First-principles data

r2SCAN+rVV10 gives a substrate-free GeO2 film (tetragonal rutile, P42/mnm) with (110) orientation and 4 layers of cations (without adsorbed species) (remark: this method missed its lab check) a change from the bulk in the spacing between cation layers 1 and 2 (counted from the surface, mean of both faces) of 0.8 % and a change from the bulk in the spacing between cation layers 2 and 3 (counted from the surface, mean of both faces) of 0.7 %.